Computed values

When Ca4PbO5 (I4/m, no. 87) is calculated with GGA-PBEsol (remark: doubtful), the harmonic mean of the directional hole effective masses is 0.468 m_e.